First-principles data

Task: estimate the DFT (r2SCAN) result for S substituting for N (site 2 of 7) in Y3Sc2Al2N7 (R3m) (1 in 21) (remark: doubtful).
Answer: total spin moment per cell 0.021 μB and largest single-site spin moment (m_max) 0.002 μB